## Sr3Rh2Sb2 (space group #57)
r²SCAN+rVV10 results
average volume per atom: 26.2 A^3/atom

## Bi6TeO12 (space group #148), elements: metals
r²SCANh results
formation energy E_f of the most favorable swap defect between two different elements: 1.72 eV

## Pd5InSe2 (space group I4/mmm)
rev-vdW-DF2 results
energy barrier for interlayer sliding: 8.03 meV/Å²
barrier height for layer gliding (at the higher-barrier gap where there are two): 8.03 meV/Å²

## CuHg2AlS4 (space group #82)
HSE06 hybrid DFT results
average volume per atom: 22.0 A^3/atom

## Bi7Cu16TaO32 (space group #5)
r²SCAN+U results
remark: the magnetic order is undecided
maximum local moment m_max: 0.65 Bohr magnetons
spontaneous magnetization: 0.00 T
energy change from FM to the most stable non-FM ordering: -5 meV per magnetic atom

## AgZn2InTe4 (space group #121), neutral zinc vacancy (VZn)
r²SCAN+rVV10 results
total magnetic moment change ΔM upon vacancy formation: 0.00 Bohr magnetons

## calcium-ferrite-type CaGa2O4
r2SCAN meta-GGA results
net spin moment: 0.00 μ_B/atom

## Ag2CdSnSeS3 (space group #8)
r²SCAN+rVV10 results
G: 13 GPa
Young's modulus: 36 GPa

## Rb2ZnGeTe4 (space group #121)
HSE06+D3 results
theoretical minimum direct band gap: 1.51 eV
theoretical Eg^SOC: 0.85 eV
density: 5.40 g cm⁻³
energy relative to the most stable decomposition products: -23 meV per atom

## Hf6CN2 (space group #162), neutral carbon vacancy (VC)
r2SCAN meta-GGA results
total magnetic moment change ΔM upon vacancy formation: 0.00 Bohr magnetons

## YSc7B16 (space group #191)
r2SCAN meta-GGA results
density: 3.86 g cm⁻³
energy relative to the most stable decomposition products: 16 meV per atom
cohesive energy Ec: 6.31 eV atom⁻¹
electronic DOS g(EF): 0.29 per eV per atom

## Ba2YPaO6 (space group #225)
HSE06 hybrid DFT results
theoretical minimum direct band gap: 5.56 eV
theoretical Eg^SOC: 5.22 eV